Calculated properties

| Formula | Symmetry | System | Method | Remark | Formation energy [eV] |
|---|---|---|---|---|---|
| AuNbS3 | Cmcm | neutral V_{Au} defect, 30-atom cell, chemical potentials of the pure elements | PET-MAD-S 1.6 (machine-learned potential) | - | 0.05 |
| ZrAuGa | P3m1 | neutral Au-on-Zr antisite, 54-atom cell, from the pure elements | r2SCAN-L | doubtful: it includes the strain energy of another functional's geometry | 2.21 |
| Fr2RbGaF6 | Fm-3m | neutral V_{F} defect, 30-atom cell, chemical potentials of the pure elements | HSE06 | doubtful: it includes the strain energy of another functional's geometry | 5.90 |
| YCo2Zn10 | C2/m | neutral V_{Zn} defect (14-fold site), 26-atom cell, chemical potentials of the pure elements | PBEsol | doubtful: it relaxed to a cell whose proportions differ from the given one's by over 8% | 1.31 |
| TaWMo2S8 | Pm | neutral Mo vacancy (site 1 of 2), 24-atom cell, from the pure elements | SOGGA11 | doubtful: it includes the strain energy of another functional's geometry | 6.76 |
| Hf2GaN | R3m | neutral Ga_{Hf} defect (site 1 of 2), 28-atom cell, chemical potentials of the pure elements | r²SCAN | - | 2.78 |
| Ti2Rh3Cu | P-3m1 | neutral Ti-on-Cu antisite, 36-atom cell, from the pure elements | MACE-MPA-0 (machine-learned potential) | - | -1.05 |
| Mn3GaVSe8 | R3m | neutral Se vacancy (next to 1 Ga and 3 Mn), 26-atom cell, from the pure elements | PET-OMat-S (machine-learned potential) | - | 1.83 |